{"formula": "Ru2N(11-20)", "sg": "R-3m", "case": "5.4-Å-thick slab", "xc": "WC", "remark": "doubtful: it includes the strain energy of another functional's geometry", "E_surf [J/m2]": 1.45}
{"formula": "TiSi2O6", "sg": "C222", "case": "N_O defect (next to 2 Si), 4.17% N substitution", "xc": "PBE0+D3(BJ)-ATM", "computed occupied-unoccupied gap [eV]": 3.397, "net spin magnetic moment per cell [μ_B]": 1, "largest local magnetic moment (spin contribution) [μ_B]": 0.534}
{"formula": "S-phase MgCuAl2", "case": "neutral H_i defect, supercell of 32 atoms", "xc": "LDA", "near-Fermi-level density of states (DOS, window half-width ≈ 0.4 eV) [states/eV per atom]": 0.256}
{"formula": "RuPdGe2(100)", "sg": "P2_1", "case": "14.5-Å-thick slab", "xc": "PBE", "near-Fermi-level density of states (DOS, window half-width ≈ 0.2 eV) [states/eV per atom]": 0.303}